DFT results

r²SCAN+D3(BJ) run on Zr₂TiMo₃N₆ (zirconium titanium molybdenum nitride) (space group P312) finished: density of states within about 0.4 eV of the Fermi energy = 0.331 states/eV per atom